Calculated properties

1. tetragonal LiUF5 (I4_1/a): r2SCAN+U μ_U 1.69 μ_B